Computed values

crystal & space group & system & theory & result \\
\hline
monoclinic TaVW2 & P2/m & - & r2SCAN+SOC & calculated band gap 0.00 eV \\
Mg2Bi2O7 & C2/m & - & HSE06 hybrid DFT & mean electron effective mass 0.29 electron masses \\
tetragonal ordered Ba0.5Ca0.5InAlTe4 & P422 & - & r2SCAN meta-GGA & lowest optical phonon at the zone centre (negative if imaginary) 41.36 cm⁻¹; mean electronic relative permittivity 7.394; long-wavelength refractive index (mean over directions) 2.719 \\
B2 RhAl & - & +2% [110] uniaxial strain & LDA (VWN) & density of states within about 0.2 eV of the Fermi level 0.334 states/eV per atom; mean Fermi velocity 4.995 10⁵ m/s \\